Computed values

At the RPBE//rev-vdW-DF2 level, the surface reaction CH$_{3}$NH_ads → CH$_{3}$_ads + NH_ads over Mo(111) shows a reaction barrier measured from the adsorbed reactant of 1.64 eV.
At the optB88-vdW//rev-vdW-DF2 level, *CCHCHCHC(C)CHC → *CCHC(C)CHCCHC + *H over Ru(10$\bar{1}$1) (remark: the same calculation in rev-vdW-DF2 missed its lab check) shows a reaction barrier measured from the adsorbed reactant of 0.95 eV.
At the rev-vdW-DF2 level, the reaction Ni(CH2CHCH2)(Cp)* → Ni(cyclo[CCHCHCHCH])(CH2CHCH2)* + H* on Al/Ni-terminated NiAl(110) precovered with 2.1 CH2CHCH2 per nm² (lateral cell area: 0.94 nm²) (remark: this method missed its lab check on clean surfaces' barriers) shows a reaction barrier measured from the adsorbed reactant of 1.19 eV, a saddle-point energy with respect to the gaseous reactant of 0.48 eV and a ΔΔE_TS (covered − clean, each vs. gas phase) of 0.29 eV.
According to RPBE//rev-vdW-DF2, the decomposition AlBrI$_{3}$* → AlBrI$_{2}$* + I* over Al-terminated γ-TiAl(110) has a reaction barrier measured from the adsorbed reactant of 0.00 eV.
According to optB88-vdW//rev-vdW-DF2, the reaction SiI3N(C(CH3)(NCH3))(CH3)* → SiI2N(C(CH3)(NCH3))(CH3)* + I* on Si-terminated CoSi2(111) (remark: the same calculation in rev-vdW-DF2 missed its lab check; a lower, chelated state may have been missed) has a reaction barrier measured from the adsorbed reactant of 0.21 eV.
At the optB88-vdW//rev-vdW-DF2 level, the elementary step cyclo[CH(SiI$_{3}$)CHCHCHCH]* → cyclo[CH(SiI$_{2}$)CHCHCHCH]* + I* over Si-terminated MoSi$_{2}$(112) (tetragonal phase) (remark: the same calculation in rev-vdW-DF2 missed its lab check; the barrier may be too low, as DFT didn't follow the whole path) shows a reaction barrier measured from the adsorbed reactant of 0.40 eV and a saddle-point energy with respect to the gaseous reactant of -1.83 eV.
At the r2SCAN+rVV10//rev-vdW-DF2 level, *BH$_{2}$Cl → *BH$_{2}$ + *Cl over Rh(111) (remark: the same calculation in rev-vdW-DF2 missed its lab check; the slab's lower magnetic state isn't used) shows a reaction barrier measured from the adsorbed reactant of 0.45 eV and a saddle-point energy with respect to the gaseous reactant of -2.24 eV.
At the rev-vdW-DF2 level, the reaction CCCC* → CCC* + C* on Si-terminated TaSi2(10-12) (remark: this method missed its lab check; the surface itself rearranges) shows a reaction barrier measured from the adsorbed reactant of 1.67 eV.